First-principles data

Within WC, MoRe6Co (P-6m2, #187) (+3% biaxial strain in the (11-20) plane) (remark: doubtful: the average over energy may be far from the value at the Fermi level itself, and can even change the other way) is found to have a density of states within about 0.2 eV of the Fermi level of 0.928 states/eV per atom.

Within MACE-MPA-0 (machine-learned potential), HfWO5 (Pmn2_1, #31) (remark: without LO-TO splitting) is found to have a highest zone-center phonon frequency of 859 cm-1.

Within HSE06, LaYSc2O6 (P-3m1) is found to have a calculated band gap of 4.90 eV.

Within PBEsol, Ta4N5 (I4/m, #87) is found to have a volume of 11.0 Å³/atom.

GdAgW2O8 (C2/m, #12) was studied in PBE+U, where its volume equals 13.6 Å³/atom.

ordered Sn0.25Ge0.25Si0.5O2 (P1, #1) (+0.5% biaxial strain in the (001) plane) was studied in PBE, where its longest distance from Sn to its first shell of neighbours equals 1.976 Å and its strain normal to the (001) plane equals -0.136 %.

HfPtS2Se2 (Pm, #6) (+1.5% shear strain between [010] and [100]) was studied in r2SCAN+rVV10, where its calculated smallest direct gap equals 0.954 eV.

Within PBEsol, Ca2OsH6 (Fm-3m, #225) (remark: without LO-TO splitting) is found to have a highest zone-center phonon frequency of 1940 cm-1.

Within PBE, moissanite-6H (SiC) (+1.6% biaxial strain in the (0001) plane, other dimensions held) is found to have a mean electron effective mass of 0.49 m_e. When unstrained SiC (6H, P63mc) is measured, the electron mass is 0.61 m_e.

KLaTe2 (R-3m, #166) (-1% uniaxial strain along [1-100]) was studied in MACE-MPA-0 (machine-learned potential), where its energy relative to the unstrained cell equals 0.527 meV/atom and its uniaxial stress, positive in tension equals -0.413 GPa.

Within SevenNet-l3i5 (machine-learned potential), CdLaScO4 (I4mm) is found to have a formation energy of -2.22 eV/atom.

PdPtNi6Si8 (Pm, #6) was studied in LDA, where its density of states within about 0.4 eV of the Fermi level equals 0.273 states/eV per atom.

Within PBEsol, ordered Sr0.5Ca0.5SnO3 (Fm-3m, #225) is found to have a shear modulus (Hill average) of 91.77 GPa, a Young's modulus (Hill average) of 231.2 GPa, an elastic constant C11 of 316.2 GPa, an elastic constant C12 of 82.20 GPa and an elastic constant C44 of 77.96 GPa.

Within HSE06@PBE, K3RbF4 (Cmmm) is found to have a calculated band gap of 7.88 eV.

Within PET-MAD-S 1.6 (machine-learned potential), a freestanding sheet of WSSe is found to have a formation energy of -0.77 eV/atom.

Na2SnWO6 (R-3, #148) was studied in LAK, where its volume equals 11.8 Å³/atom.